Computed values

Calculations on 3C-SiC (space group F-43m) with DFT (LDA) (remark: doubtful: it includes the strain energy of another functional's geometry) yield an energy relative to the P63mc structure of 1.08 meV/atom.